Calculated properties

PBE gives VHfTaC₃ in P3̄m1 (P3̄m1 ordering, 0% unlike pairs) a lattice constant a of 3.157 Å, a lattice constant c of 15.25 Å, a density of 11.26 g/cm³ and a mean distance to the nearest neighbour of 2.203 Å. PBE+D3(BJ) gives ordered W₀.₇₅Mo₀.₂₅S₂ in Imm2 (-0.8% (010) biaxial strain) a lattice constant a of 3.127 Å, a lattice constant b of 24.29 Å, a lattice constant c of 5.417 Å, a density of 7.295 g/cm³, a mean distance to the nearest neighbour of 2.400 Å and a shortest distance from S to its first shell of neighbours of 2.395 Å. PBEsol gives a nanosheet of TiSSe a lattice constant a of 3.410 Å, a mean distance to the nearest neighbour of 2.443 Å and a height between the outermost atoms of 2.976 Å. r2SCAN predicts that a nanosheet of Sb₂Se₂Te has a lattice constant a of 4.125 Å, a mean distance to the nearest neighbour of 2.912 Å and a height between the outermost atoms of 6.949 Å. PBE predicts that Mo₂Cr₃Ge₃C in P6₃/mcm has a lattice constant a of 7.278 Å and a lattice constant c of 5.260 Å. r²SCAN+D3(BJ) predicts that PbSiAs₂ in R3m (at 4.5 GPa) has a lattice constant a of 3.757 Å, a lattice constant c of 25.00 Å, a density of 6.278 g/cm³, a mean distance to the nearest neighbour of 2.406 Å, a shortest distance from As to its first shell of neighbours of 2.271 Å and a longest distance from As to its first shell of neighbours of 2.395 Å. PBE gives ordered In₀.₂₅Sc₀.₂₅Al₀.₅N in P3m1 (at 3 GPa) a lattice constant a of 3.312 Å, a lattice constant c of 10.68 Å, a density of 4.415 g/cm³, a mean distance to the nearest neighbour of 1.962 Å, a shortest distance from In to its first shell of neighbours of 2.090 Å and a longest distance from In to its first shell of neighbours of 2.181 Å. PBEsol predicts that face-centered cubic gold (at 2 GPa) has a lattice constant a of 4.067 Å, a density of 19.45 g/cm³, a mean distance to the nearest neighbour of 2.876 Å, a shortest distance from Au to its first shell of neighbours of 2.876 Å, a longest distance from Au to its first shell of neighbours of 2.876 Å and a change in volume of -1.092 %. Measurements on Au (Fm-3m) at ambient pressure find a density of 19.3 g/cm³ (pure). Measurements on Au (fcc, Fm-3m) at ambient pressure find a = 4.078 Å (298 K). rev-vdW-DF2 gives NbWTe₄ in P6̄m2 (+1% strain applied along the [11̄00] axis) a lattice constant a of 3.626 Å, a lattice constant c of 13.85 Å, a density of 8.341 g/cm³, a mean distance to the nearest neighbour of 2.770 Å, a shortest distance from Nb to its first shell of neighbours of 2.793 Å and a longest distance from Nb to its first shell of neighbours of 2.800 Å. PBE+U predicts that Ba2CoSO6 in C2 has a lattice constant a of 9.768 Å, a lattice constant b of 5.691 Å, a lattice constant c of 9.790 Å and a β of the conventional cell of 109.6 °. PBEsol predicts that HfGeSi2O8 in Imm2 (at 20 GPa) has a lattice constant a of 6.002 Å, a lattice constant b of 6.212 Å, a lattice constant c of 5.728 Å, a density of 6.769 g/cm³, a mean distance to the nearest neighbour of 1.780 Å and a shortest distance from Hf to its first shell of neighbours of 1.964 Å. PBEsol gives AlBAs₂ in Cm (+1.5% (001) biaxial strain) a lattice constant a of 14.87 Å, a lattice constant b of 3.494 Å, a lattice constant c of 10.73 Å, a density of 4.065 g/cm³, a mean distance to the nearest neighbour of 2.149 Å and a shortest distance from As to its first shell of neighbours of 1.959 Å. PBE predicts that Cu2BiSb in P-6m2 (-2% biaxial strain in the (0001) plane) has a lattice constant a of 4.224 Å, a lattice constant c of 5.283 Å, a density of 9.314 g/cm³, a mean distance to the nearest neighbour of 2.654 Å, a shortest distance from Sb to its first shell of neighbours of 2.748 Å and a longest distance from Sb to its first shell of neighbours of 2.748 Å. PBE predicts that Cu₄SiCO₆ in C2 (at 2 GPa) has a lattice constant a of 5.849 Å, a lattice constant b of 11.11 Å, a lattice constant c of 5.721 Å, a density of 3.804 g/cm³, a mean distance to the nearest neighbour of 1.607 Å and a shortest distance from C to its first shell of neighbours of 1.277 Å. rev-vdW-DF2 gives In2PI in P-6m2 (at 4 GPa) a lattice constant a of 3.975 Å, a lattice constant c of 17.37 Å, a density of 5.412 g/cm³, a mean distance to the nearest neighbour of 2.772 Å, a shortest distance from I to its first shell of neighbours of 3.055 Å and a longest distance from I to its first shell of neighbours of 3.055 Å. PBE+D3(BJ) gives In2Ga2SSe3 in P3m1 a lattice constant a of 3.855 Å, a lattice constant c of 16.26 Å, a density of 5.063 g/cm³ and a mean distance to the nearest neighbour of 2.539 Å.